compound; space group; case; method; remark; result
InCl3; C2/m; -; r2SCAN+D3(BJ); -; volume 26.4 Å³/atom
Sc6SeS5; C2/m; O substituting for S (site 2 of 3), 1 in 20; LDA; -; density of states within about 0.4 eV of the Fermi level 0.543 states/eV per atom
Cd2Hg2SSe3; Amm2; -; PBEsol+D3(BJ); doubtful: it includes the strain energy of another functional's geometry; formation energy -0.31 eV/atom
Cd4Hg3SeTe6; P1; Sb substituting for Te (site 3 of 6), 1 in 12; HSE06; doubtful: the cell isn't fully relaxed; substitution energy 1.80 eV